Simulation summary

compound	space group	functional	result
Fe₂CsSbP	Cmcm	PBEsol	Sb–neighbour distance averaged over the 4 closest atoms 2.490 Å
BiMg₂KRbSb	Imm2	r2SCAN	Sb–neighbour distance averaged over the 4 closest atoms 2.931 Å
Bi₃Sn₆In₆Cu₈Sb	Pm	r2SCAN	Sb–neighbour distance averaged over the 4 closest atoms 2.742 Å; Bi–neighbour distance averaged over the 4 closest atoms 2.879 Å
In₂Ga₆As₂Bi₃Sb₃	C2	r2SCAN	Sb–neighbour distance averaged over the 4 closest atoms 2.705 Å; Bi–neighbour distance averaged over the 4 closest atoms 2.765 Å
RuSbS	P21	HSE06	Sb–neighbour distance averaged over the 4 closest atoms 2.576 Å
Bi₃Pt₄SbSe₄	Cm	r2SCAN	Sb–neighbour distance averaged over the 4 closest atoms 2.662 Å; Bi–neighbour distance averaged over the 4 closest atoms 2.766 Å
Ga7N3Sb3As	P1	HSE06	Sb–neighbour distance averaged over the 4 closest atoms 2.604 Å